Calculated properties

Within HISS+SOC, Pb2Pt (space group I4/mcm) is found to have a density of states within about 0.2 eV of the Fermi energy of 0.434 states/eV per atom.

A (11-20) slab of Zn2Au4YMg (space group R-3m) (film 4.5 angstroms in thickness) was studied in BEEF-vdW (remark: doubtful), where its density of states within about 0.2 eV of the Fermi energy equals 0.495 states/eV per atom.

Within r2SCAN, a (110) slab of MnMoNbTa (space group P4mm) (film 13.2 angstroms in thickness) (remark: doubtful: the cells may be in different spin or electronic states, so their differences needn't come from the stated change) is found to have a density of states within about 0.2 eV of the Fermi energy of 0.794 states/eV per atom.

Within PBEsol, a (100) slab of ZnRh3Hf4 (space group I4/mmm) (film 11.6 angstroms in thickness) is found to have a density of states within about 0.2 eV of the Fermi energy of 0.679 states/eV per atom.

Within r2SCAN, a (100) slab of Mo5Ta3 (space group I4mm) (film 11.2 angstroms in thickness) is found to have an E_vac − E_F of 4.58 eV.

Within PBEsol, W8Ti (space group I4/mmm) is found to have a theoretical energy band gap of 0.00 eV.

Within HSE06, CdPb3SeTe3 (space group Cm) is found to have a theoretical energy band gap of 1.00 eV.

Within HISS, a (100) slab of Rh8Cr (space group I4/mmm) (film 8.0 angstroms in thickness) (remark: doubtful: it includes the strain energy of another functional's geometry) is found to have a surface energy per unit area of 2.58 J m-2.

Within PBEsol, a neutral vacancy on the Ni sublattice in NiFe7 (space group I4/mmm) (calculated in a cell of 32 atoms) is found to have a density of states within about 0.4 eV of the Fermi energy of 1.105 states/eV per atom, a spin polarisation in the vicinity of the Fermi level of 0.74 %, a total spin magnetic moment of the cell of 66.47 Bohr magnetons and a highest spin magnetic moment among all atomic sites of 2.464 Bohr magnetons.

A neutral Mg vacancy in MgPd2Ga (space group P4/mmm) (32-atom cell) was studied in r2SCAN, where its average outward relaxation of the first-neighbor shell around the defect equals -0.049 Å and its maximum host-atom displacement equals 0.061 Å.

A (010) slab of BiK3O4 (space group P-1) (film 12.3 angstroms in thickness) was studied in r2SCAN, where its electron affinity χ equals 3.38 eV.

Pd4InSb3 (space group Imm2) was studied in PBEsol, where its elastic-constant Debye temperature T_D equals 227.0 K.

The (11-20) surface of ScZrN2 (space group R-3m) (8.0 Å film) was studied in r2SCAN, where its E_vac − E_F equals 2.22 eV.

The (110) surface of HfPdZn2 (space group F-43m) (4.4 Å film) was studied in MS-PBEl, where its E_vac − E_F equals 4.17 eV.

A neutral Hf-on-Pd antisite in InPd2Hf (space group P4/mmm) (calculated in a cell of 32 atoms) was studied in HISS, where its density of states within about 0.4 eV of the Fermi energy equals 0.354 states/eV per atom.

RbLiHgF6 (space group P312) was studied in r²SCAN+SOC, where its density of states within about 0.4 eV of the Fermi energy equals 0.608 states/eV per atom.

A (100) slab of PtCaGeSi2 (space group I4mm) (film 8.5 angstroms in thickness) was studied in PBEsol (remark: doubtful), where its density of states within about 0.2 eV of the Fermi energy equals 0.354 states/eV per atom.

Within LDA, Sc6InGa (space group P4/mmm) (remark: doubtful: the average over energy may be far from the value at the Fermi level itself, and can even change the other way) is found to have a density of states within about 0.4 eV of the Fermi energy of 1.398 states/eV per atom.

Within PBEsol, a Pd atom occupying a Pt lattice site in Pt2HfMgSr (space group I-4m2) (site fraction 1/10) is found to have a substitution energy E_sub of 0.80 eV.

Within r2SCAN, a neutral Sc-on-Co antisite in Sc3CoZn2 (space group P4/mmm) (24-atom cell, from the pure elements) is found to have a defect formation enthalpy ΔH_f of 2.13 eV.

An Ir atom occupying a Co lattice site (next to 5 Si and 3 V) in Co2VSi3 (space group R3m) (site fraction 1/8) was studied in r2SCAN, where its substitution energy E_sub equals -0.20 eV.

Mg2AgGaSe4 (space group I-42m) was studied in r²SCAN+rVV10, where its conduction-band effective mass equals 0.17 m₀.

Within LDA, a neutral native Sb interstitial in MgRa2Sb2 (space group Ibam) (30-atom host supercell, chemical potentials taken from the elemental phases) (remark: doubtful: it includes the strain energy of another functional's geometry) is found to have a defect formation enthalpy ΔH_f of 1.26 eV.

The (010) surface of In4PAs3 (space group Cm) (4.3 Å film) was studied in r2SCAN, where its surface energy per unit area equals 0.49 J m-2.

Be8PO7 (space group Cm) (close pair) was studied in PBEsol, where its pair interaction energy E_int (negative values indicate attraction) equals -4.612 eV.

Within r2SCAN, Hf substituting for Cu in Cu3N (space group Pm-3m) (1 in 24) is found to have a cell parameter a of 3.778 Å, a ⟨d_NN⟩ (dopant site, 2-fold coordination) of 2.062 Å and a volumetric strain based on volume per atom of -1.190 %.

Within r2SCAN, a neutral Lu vacancy in Lu2Ge2O7 (space group C2/m) (33-atom cell) is found to have an average outward relaxation of the first-neighbor shell around the defect of 0.250 Å and a maximum host-atom displacement of 0.443 Å.

CoTi (space group P4/mmm) was studied in PBEsol, where its magnetic moment equals 0.36 μB/atom.

Ru3WGe4 (space group R3) was studied in r2SCAN, where its theoretical energy band gap equals 0.00 eV.

Within r²SCAN+SOC, a neutral Ta-on-Mo antisite (next to 2 Mo and 6 W) in Mo3W8Ta (space group C2/m) (36-atom host supercell, chemical potentials taken from the elemental phases) (remark: doubtful: it includes the strain energy of another functional's geometry) is found to have a defect formation enthalpy ΔH_f of -0.47 eV.

The (10-10) surface of Pt5Al (space group P-62m) (4.1 Å film) was studied in HSE06, where its density of states within about 0.2 eV of the Fermi energy equals 0.850 states/eV per atom.

Co substituting for Ir in La2Ir2Ni (space group C2/m) (1 in 12) was studied in PBEsol, where its substitution energy E_sub equals 1.04 eV.